With vdW-DF-C09, we obtain for the (0 1 0) face of PtPdGeSi [Pmc2$_{1}$] (12.2 Å thick layer) a work function of 4.32 eV.
With r2SCAN, we obtain for a (001) surface slab of AgCuSn (about 13 Å thick, with antimony in place of the outermost tin) a work function of 4.79 eV.